Computed values

An O atom (of a hydroxyl; neighbours In at 2.15 Å (which has 5 O), In at 2.18 Å (6 O), In at 2.43 Å (7 O); H at 0.978 Å; 0.98 Å from the defect) at interstitial H (charge +1; as a hydroxyl; nearest metals In at 2.6 Å, In at 2.7 Å, In at 2.8 Å, Ga at 2.8 Å and Zn at 2.9 Å) in InGaZnO<sub>4</sub> quenched into the amorphous state at 270 K ps⁻¹ was studied in DFT (r2SCAN) (remark: such values missed their lab check; a learned potential made the glass; includes a lasting rearrangement of the glass), where its ¹⁷O quadrupole coupling C_Q (eQV_zz/h) equals -5.17 MHz and its EFG tensor asymmetry equals 0.61.